DFT results

- HfZrAg [P4/mmm]: PBEsol elastic stiffness constant C33 152.2 GPa, elastic stiffness constant C44 73.39 GPa, Voigt-Reuss-Hill Poisson ratio ν_VRH 0.317, longitudinal wave velocity of the polycrystalline aggregate 4.230 km s⁻¹, polycrystalline transverse sound velocity 2.190 km s⁻¹, Debye temperature from elastic wave velocities 267.8 K
- Y4AsTe3 [I4/mmm]: PBEsol elastic stiffness constant C33 155.3 GPa, elastic stiffness constant C44 16.92 GPa, Voigt-Reuss-Hill Poisson ratio ν_VRH 0.295, longitudinal wave velocity of the polycrystalline aggregate 4.292 km s⁻¹, polycrystalline transverse sound velocity 2.314 km s⁻¹, Debye temperature from elastic wave velocities 256.0 K
- SnGe3Se3Te [R3m]: PBEsol elastic stiffness constant C33 56.16 GPa, elastic stiffness constant C44 35.36 GPa, Voigt-Reuss-Hill Poisson ratio ν_VRH 0.238, longitudinal wave velocity of the polycrystalline aggregate 3.761 km s⁻¹, polycrystalline transverse sound velocity 2.207 km s⁻¹, Debye temperature from elastic wave velocities 252.3 K
- In2CrAlO6 [R3]: LDA elastic stiffness constant C33 239.7 GPa, elastic stiffness constant C44 102.2 GPa, maximum local spin moment 2.454 μ_B, magnetocrystalline anisotropy energy (MAE, easy axis positive) 0.002 meV atom⁻¹, magnetocrystalline anisotropy constant K (K > 0 for an easy axis) 0.036 MJ/m³, orbital magnetic moment of the most magnetic element -0.035 μ_B
- Y3Ru2In [P4/mmm]: PBEsol elastic stiffness constant C33 120.5 GPa, elastic stiffness constant C44 40.84 GPa, Voigt-Reuss-Hill Poisson ratio ν_VRH 0.311, longitudinal wave velocity of the polycrystalline aggregate 4.444 km s⁻¹, polycrystalline transverse sound velocity 2.325 km s⁻¹, Debye temperature from elastic wave velocities 279.8 K
- FrK2Au3Bi2 [R-3m]: GAM elastic stiffness constant C33 20.31 GPa, elastic stiffness constant C44 11.03 GPa, Voigt-Reuss-Hill Poisson ratio ν_VRH 0.280, longitudinal wave velocity of the polycrystalline aggregate 1.827 km s⁻¹, polycrystalline transverse sound velocity 1.010 km s⁻¹, Debye temperature from elastic wave velocities 99.92 K
- YAgS2 [P-421m]: r2SCAN elastic stiffness constant C33 100.5 GPa, elastic stiffness constant C44 32.55 GPa, Voigt-Reuss-Hill Poisson ratio ν_VRH 0.301, longitudinal wave velocity of the polycrystalline aggregate 4.818 km s⁻¹, polycrystalline transverse sound velocity 2.568 km s⁻¹, Debye temperature from elastic wave velocities 305.4 K
- Y2ZrAs3 [I4/mmm]: PBEsol elastic stiffness constant C33 244.7 GPa, elastic stiffness constant C44 42.67 GPa, Voigt-Reuss-Hill Poisson ratio ν_VRH 0.238, longitudinal wave velocity of the polycrystalline aggregate 5.391 km s⁻¹, polycrystalline transverse sound velocity 3.162 km s⁻¹, Debye temperature from elastic wave velocities 371.5 K
- Pt3CuAl6 [P3m1]: PBEsol elastic stiffness constant C33 304.7 GPa, elastic stiffness constant C44 80.24 GPa, Voigt-Reuss-Hill Poisson ratio ν_VRH 0.272, longitudinal wave velocity of the polycrystalline aggregate 5.457 km s⁻¹, polycrystalline transverse sound velocity 3.053 km s⁻¹, Debye temperature from elastic wave velocities 404.8 K
- In2CoNiSb2 [R3m]: PBEsol elastic stiffness constant C33 152.8 GPa, elastic stiffness constant C44 47.96 GPa, Voigt-Reuss-Hill Poisson ratio ν_VRH 0.314, longitudinal wave velocity of the polycrystalline aggregate 4.338 km s⁻¹, polycrystalline transverse sound velocity 2.260 km s⁻¹, Debye temperature from elastic wave velocities 280.6 K
- PdPtGe [P4/nmm]: PBEsol elastic stiffness constant C33 329.6 GPa, elastic stiffness constant C44 8.39 GPa, Voigt-Reuss-Hill Poisson ratio ν_VRH 0.421
- In3Ga2PSb4 [R3m]: PBEsol elastic stiffness constant C33 94.77 GPa, elastic stiffness constant C44 21.58 GPa, Voigt-Reuss-Hill Poisson ratio ν_VRH 0.297, Vickers hardness H_V from an empirical formula 3.383 GPa, longitudinal wave velocity of the polycrystalline aggregate 3.766 km s⁻¹, polycrystalline transverse sound velocity 2.025 km s⁻¹
- Y2CSe [R-3m]: PBEsol elastic stiffness constant C33 194.6 GPa, elastic stiffness constant C44 80.03 GPa, Voigt-Reuss-Hill Poisson ratio ν_VRH 0.218, longitudinal wave velocity of the polycrystalline aggregate 5.918 km s⁻¹, polycrystalline transverse sound velocity 3.554 km s⁻¹, Debye temperature from elastic wave velocities 434.9 K
- IrPtTe6 [R-3]: PBEsol elastic stiffness constant C33 110.8 GPa, elastic stiffness constant C44 35.83 GPa, Voigt-Reuss-Hill Poisson ratio ν_VRH 0.300, longitudinal wave velocity of the polycrystalline aggregate 3.725 km s⁻¹, polycrystalline transverse sound velocity 1.991 km s⁻¹, Debye temperature from elastic wave velocities 227.4 K
- ZrPtSi [P63mc]: PBEsol elastic stiffness constant C33 217.1 GPa, elastic stiffness constant C44 91.60 GPa, Voigt-Reuss-Hill Poisson ratio ν_VRH 0.306, longitudinal wave velocity of the polycrystalline aggregate 5.171 km s⁻¹, polycrystalline transverse sound velocity 2.732 km s⁻¹, Debye temperature from elastic wave velocities 355.1 K
- Sc4HfNi5 [P4/mmm]: PBEsol elastic stiffness constant C33 196.8 GPa, elastic stiffness constant C44 51.54 GPa, Voigt-Reuss-Hill Poisson ratio ν_VRH 0.314, longitudinal wave velocity of the polycrystalline aggregate 5.242 km s⁻¹, polycrystalline transverse sound velocity 2.731 km s⁻¹, Debye temperature from elastic wave velocities 366.1 K